DFT results

InGaZnO₄ in a low-density amorphous state at 5.53 g/cm³, Ga atom (with a share of the trapped electrons; neighbours O at 1.80 and 1.89 Å; nearest metal Ga at 2.46 Å; 3.21 Å from the defect) at interstitial H (charge -1; as a hydroxyl; nearest metals Zn at 2.4 Å, Ga at 2.5 Å, In at 2.5 Å, In at 2.8 Å and Ga at 3.2 Å)
functional: r2SCAN
remark: a learned potential made the glass; metals trap two of the electrons, and in HSE06 such forms are almost never as stable as charge +1; includes a lasting rearrangement of the glass
increase in s-electron count within the atomic sphere relative to the same atom without the defect: 0.20

amorphous In-Ga-Zn-O (In:Ga:Zn = 2:1:1), Zn atom (with a share of the trapped electrons; neighbours O at 1.92, 2.00 and 2.18 Å; nearest metal Ga at 2.34 Å; 4.05 Å from the defect) at interstitial H (charge -1; as a hydroxyl; nearest metals Ga at 2.4 Å, In at 2.7 Å, In at 2.7 Å, In at 2.8 Å and In at 2.8 Å)
functional: r2SCAN
remark: a learned potential made the glass; metals trap two of the electrons, and in HSE06 such forms are almost never as stable as charge +1
increase in s-electron count within the atomic sphere relative to the same atom without the defect: 0.09

amorphous In-Ga-Zn oxide (In:Ga:Zn = 4:2:3), In atom (with a share of the trapped electrons; neighbours O at 2.09, 2.11, 2.16 and 2.30 Å; nearest metal In at 2.80 Å; 2.07 Å from the defect) at an O vacancy holding one H (charge -1; as H on metal; the missing O was bonded to 2 In and 1 Zn; nearest metals In at 1.7 Å, In at 2.1 Å, Zn at 2.1 Å, In at 3.4 Å and In at 3.5 Å)
functional: r2SCAN
remark: a learned potential made the glass; metals trap two of the electrons, and in HSE06 such forms are almost never as stable as charge +1
increase in s-electron count within the atomic sphere relative to the same atom without the defect: 0.07

amorphous In-Ga-Zn-O (In:Ga:Zn = 5:1:3), In atom (with a share of the trapped electrons; neighbours O at 2.11, 2.23, 2.27 and 2.43 Å; nearest metal In at 2.82 Å; 4.17 Å from the defect) at interstitial H (charge -1; as a hydroxyl; nearest metals In at 2.4 Å, In at 2.6 Å, In at 2.6 Å, Ga at 2.7 Å and In at 3.0 Å)
functional: r2SCAN
remark: a learned potential made the glass; the structure isn't a minimum in HSE06; it may ionize in a larger cell; metals trap two of the electrons, and in HSE06 such forms are almost never as stable as charge +1
increase in s-electron count within the atomic sphere relative to the same atom without the defect: 0.18

amorphous In-Ga-Zn-O (In:Ga:Zn = 1:3:2), Ga atom (with a share of the trapped electrons; neighbours O at 1.94, 1.97 and 1.98 Å; nearest metal Zn at 2.46 Å; 1.47 Å from the defect) at an O vacancy (charge 0; the missing O was bonded to 1 In, 1 Ga and 2 Zn; nearest metals Ga at 1.5 Å, Zn at 1.5 Å, Zn at 2.3 Å, In at 2.7 Å and Ga at 3.4 Å)
functional: r2SCAN
remark: a learned potential made the glass
increase in s-electron count within the atomic sphere relative to the same atom without the defect: 0.14